Simulation summary

r²SCAN run on strontium fluoride (Sr₄F₉) in I4/mmm finished: valence-band hole effective mass within the ab plane = 14 mₑ, m_h* (∥ c) = 1.5 mₑ
r²SCAN run on radium zirconium titanium oxide (Ra₂ZrTiO₆) in Fm3̄m finished: Zr 4d orbital occupancy per atom = 1.9, occupied Zr 4d band centre relative to the VBM = -2.68 eV, Ti 3d orbital occupancy per atom = 2.0, occupied Ti 3d band centre relative to the VBM = -2.66 eV, O 2p orbital occupancy per atom = 5.1, occupied O 2p band centre relative to the VBM = -1.70 eV
r2SCAN shifted to the HSE06 gap run on fluorapatite (Ca₅(PO₄)₃F) finished: ordinary index n_o at 589 nm (E ⊥ c) = 1.66, refractive index n in the crystallographic c direction at λ = 589 nm = 1.67; vs lab value: refractive index = 1.633 (fluorapatite, in the basal plane, synthetic, approximate value), refractive index = 1.6326 (fluorapatite, single crystal, at 688 nm, along c, natural crystal)
r²SCAN run on Ti₂TaNb intermetallic in P4/mmm finished: R at λ = 450 nm = 49 %, R at λ = 550 nm = 43 %, R at λ = 633 nm = 52 %, R at λ = 650 nm = 54 %